| Compound | Space group | Functional | net spin moment [μ_B/atom] |
|---|---|---|---|
| In3AgLa2 | P3m1 | r2SCAN meta-GGA | 0.00 |